First-principles data

Q: What does MACE-MPA-0 (machine-learned potential) give for the (11$\bar{2}$0) surface of NiAuAgIn$_2$ (space group No. 156) (thickness t = 8.8 Å)?
A: The surface energy per unit area is 0.68 J/m².

Q: What does DFT-r2SCAN give for the (100) surface of TiPd$_2$Au$_4$ (space group No. 12) (thickness t = 4.5 Å)?
A: The surface energy per unit area is 1.40 J/m².

Q: What does DFT (LDA) give for the (010) surface of β-SrHN (thickness t = 7.8 Å) (remark: doubtful: it includes the strain energy of another functional's geometry)?
A: The surface energy per unit area is 0.93 J/m².

Task: estimate the r²SCAN+rVV10 result for the (11$\bar{2}$0) surface of Hg$_3$ZnSe$_2$Te$_2$ (space group No. 160) (thickness t = 11.0 Å) (remark: doubtful: it includes the strain energy of another functional's geometry).
Answer: surface energy per unit area 0.22 J/m²

Q: What does DFT-PBEsol give for the (110) surface of Mg$_2$SeTe (space group No. 123) (thickness t = 11.4 Å)?
A: The surface energy per unit area is 0.24 J/m².

Q: What does DFT (LDA) give for the (110) surface of cubic BAs (thickness t = 6.8 Å) (remark: doubtful: it includes the strain energy of another functional's geometry)?
A: The surface energy per unit area is 1.82 J/m².

Task: estimate the DFT-r2SCAN result for the (100) surface of ScCoC2 (space group P4/nmm) (8.3 Å film).
Answer: surface energy per unit area 2.38 J/m²

Task: estimate the PET-OMat-S (machine-learned potential) result for the (100) surface of SrRhCoSi$_2$ (space group No. 119) (thickness t = 4.0 Å).
Answer: surface energy per unit area 1.38 J/m²

Task: estimate the DFT-HSE06 result for the (10$\bar{1}$0) surface of Nb$_2$Co$_3$Al (space group No. 194) (thickness t = 12.6 Å) (remark: doubtful: it includes the strain energy of another functional's geometry).
Answer: surface energy per unit area 2.78 J/m²

Q: What does DFT-HSE06 give for the (101) surface of V$_8$Ru (space group No. 139) (thickness t = 11.2 Å) (remark: doubtful: it includes the strain energy of another functional's geometry)?
A: The surface energy per unit area is 2.95 J/m².

Q: What does DFT-HSE06 give for the (100) surface of In$_3$Ga$_2$Sn$_2$ (space group No. 12) (thickness t = 5.1 Å) (remark: doubtful: it includes the strain energy of another functional's geometry)?
A: The surface energy per unit area is 0.39 J/m².

Q: What does DFT (LDA) give for the (110) surface of Rb$_4$KI$_5$ (space group No. 139) (thickness t = 14.5 Å) (remark: doubtful: it includes the strain energy of another functional's geometry)?
A: The surface energy per unit area is 0.13 J/m².